Formula & Space group & Case & Functional & Remark & Photon energy of vertical emission on hole capture at charge 0, if radiative [eV] & Vertical photoionization energy for hole emission from charge state +1 [eV] \\
\hline
monoclinic HfO2 & P21/c & Ta on Hf's site, net spin 0 μB at charge +1 and 1 μB at charge 0 & DD-r2SCAN & the host also self-traps holes; such values missed their lab check & 4.03 & 5.87 \\